DFT results

compound & system & theory & remark & net Mo growth per cycle (100 °C) [atoms/nm²] \\
\hline
thermal (plasma-free) ALD of Mo on the (110) face of molybdenum with each Mo((CH₃)₃CN)2(N(CH₃)₂)2 dose followed by a dose of B₂H₆ & doses: 10 Pa for 2 s then 100 Pa for 10 s, with 5 s purges & a mean-field microkinetic model on optB88-vdW//rev-vdW-DF2 (worse than guessing on published processes) & this model missed its lab check; the model has no sink for the precursor's carbon, so any that stays limits growth; saturation is unsure, as dense layers rebuild the surface; no growth of Mo, with solid BN favoured; that may be false, as this functional puts deposition too far uphill & 0.00 \\